DFT results

r²SCAN gives ScZrFeCu (F-43m) an electrons per atom (filled shells, Cu 3d) of 9.6 and a band centre from the Fermi level (filled shells, Cu 3d) of -3.43 eV.
r2SCAN+rVV10 gives C13H9ClFNO (Cc) an electrons per atom (filled shells, C 2p) of 2.7, a band centre from the valence band top (filled shells, C 2p) of -4.63 eV, an electrons per atom (filled shells, H 1s) of 0.7, a band centre from the valence band top (filled shells, H 1s) of -5.73 eV, an electrons per atom (filled shells, O 2p) of 4.7 and a band centre from the valence band top (filled shells, O 2p) of -2.99 eV.
r²SCAN gives VCr3Ga2C2 (P3m1) an electrons per atom (filled shells, Ga 4p) of 2.2, a band centre from the Fermi level (filled shells, Ga 4p) of -3.77 eV, an electrons per atom (filled shells, C 2p) of 3.2 and a band centre from the Fermi level (filled shells, C 2p) of -4.87 eV.
r²SCAN gives Y3RhAu (P-1) an electrons per atom (filled shells, Y 4d) of 2.0, a band centre from the Fermi level (filled shells, Y 4d) of -1.96 eV, an electrons per atom (filled shells, Rh 4d) of 8.4, a band centre from the Fermi level (filled shells, Rh 4d) of -2.76 eV, an electrons per atom (filled shells, Au 5d) of 9.6 and a band centre from the Fermi level (filled shells, Au 5d) of -5.02 eV.
r²SCAN predicts that YPd2Bi (Fm-3m) has an electrons per atom (filled shells, Bi 6p) of 3.5 and a band centre from the Fermi level (filled shells, Bi 6p) of -3.62 eV.
r2SCAN+U predicts that BaEu2Mn2O7 (Cmcm) has an electrons per atom (filled shells, Mn 3d) of 4.9, a band centre from the Fermi level (filled shells, Mn 3d) of -4.47 eV, an electrons per atom (filled shells, O 2p) of 5.0 and a band centre from the Fermi level (filled shells, O 2p) of -3.53 eV.
r²SCAN gives Hf3Ni2Pd2As4 (Pm) an electrons per atom (filled shells, As 4s) of 1.5, a band centre from the Fermi level (filled shells, As 4s) of -12.30 eV, an electrons per atom (filled shells, As 4p) of 3.8 and a band centre from the Fermi level (filled shells, As 4p) of -4.42 eV.
r²SCAN predicts that type-I clathrate elemental tin has an electrons per atom (filled shells, Sn 5s) of 1.4, a band centre from the valence band top (filled shells, Sn 5s) of -7.03 eV, an electrons per atom (filled shells, Sn 5p) of 2.6 and a band centre from the valence band top (filled shells, Sn 5p) of -2.17 eV.
r²SCAN predicts that Pa2FePt3Si4 (P-4m2) has an electrons per atom (filled shells, Pa 6d) of 3.2, a band centre from the Fermi level (filled shells, Pa 6d) of -3.35 eV, an electrons per atom (filled shells, Pa 5f) of 1.7, a band centre from the Fermi level (filled shells, Pa 5f) of -1.31 eV, an electrons per atom (filled shells, Fe 3d) of 6.9 and a band centre from the Fermi level (filled shells, Fe 3d) of -1.91 eV.
r²SCAN gives Ba7Ge3N2 (Cmmm) an electrons per atom (filled shells, N 2p) of 4.7 and a band centre from the Fermi level (filled shells, N 2p) of -1.37 eV.
r2SCAN+rVV10 predicts that C16H18Au2Cl2S2 (P2_1/c) has an electrons per atom (filled shells, Cl 3p) of 5.6 and a band centre from the valence band top (filled shells, Cl 3p) of -1.74 eV.
r2SCAN+rVV10 predicts that C6H12CaO12Zn (C2/c) has an electrons per atom (filled shells, Zn 3d) of 10, a band centre from the valence band top (filled shells, Zn 3d) of -3.46 eV, an electrons per atom (filled shells, H 1s) of 0.4, a band centre from the valence band top (filled shells, H 1s) of -5.81 eV, an electrons per atom (filled shells, C 2p) of 2.2 and a band centre from the valence band top (filled shells, C 2p) of -5.19 eV.
r²SCAN gives LaAu3Si2 (C2/m) an electrons per atom (filled shells, Si 3p) of 3.1 and a band centre from the Fermi level (filled shells, Si 3p) of -3.63 eV.
r²SCAN gives Ba3ZnGa2 (Cmmm) an electrons per atom (filled shells, Ba 5p) of 6.0, a band centre from the Fermi level (filled shells, Ba 5p) of -13.98 eV, an electrons per atom (filled shells, Zn 3d) of 10, a band centre from the Fermi level (filled shells, Zn 3d) of -7.35 eV, an electrons per atom (filled shells, Ga 4s) of 1.7 and a band centre from the Fermi level (filled shells, Ga 4s) of -5.58 eV.
r2SCAN+U gives SrCoNpO5 (C2/c) an electrons per atom (filled shells, O 2p) of 4.8 and a band centre from the valence band top (filled shells, O 2p) of -2.92 eV.
r²SCAN gives ZrTi2Sn (Cmcm) an electrons per atom (filled shells, Sn 5p) of 3.2 and a band centre from the Fermi level (filled shells, Sn 5p) of -2.59 eV.